We ran TASK on V_Ga near the interface of Si3N4 on the polar faces of Al0.25Ga0.75N (3.9 Å into the Al0.25Ga0.75N from interface 2 (N-face (000-1) Al0.25Ga0.75N against Si3N4), site bonded to 4 N) (remark: one site in one model; shallow levels aren't counted; a nearby site is lower; a lower state of another sort isn't counted; the defect moves or rebonds away from this site) and found that its equilibrium charge state with EF = E_VBM of Al0.25Ga0.75N is 3 e and its stable defect charge state at EF = EC of Al0.25Ga0.75N is -3 e.
When an N vacancy in the near-interface region of SiO2 on polar-face Al0.25Ga0.75N (Al0.25Ga0.75N side of interface 2, the N-face (000-1) of Al0.25Ga0.75N facing SiO2, 3.2 Å in, 2 Al and 2 Ga neighbours) is calculated with TASK (remark: one site in one model; shallow levels aren't counted; includes a wider rearrangement of the stack), the equilibrium charge state with EF = E_VBM of Al0.25Ga0.75N is 3 e and the stable defect charge state at EF = EC of Al0.25Ga0.75N is -1 e.
When an N vacancy with added 2 H near the interface of Al2O3 on Al0.25Ga0.75N(0001) (1.5 Å into the Al0.25Ga0.75N from interface 1, the Ga face, (0001), of Al0.25Ga0.75N against Al2O3) is calculated with DFT-r2SCAN (remark: one site in one model; shallow levels aren't counted; the passivant doesn't stay bonded at the defect; the defect moves or rebonds away from this site; its depth differs with its charge), the equilibrium charge state with EF = E_VBM of Al0.25Ga0.75N is 5 e and the stable defect charge state at EF = EC of Al0.25Ga0.75N is -1 e.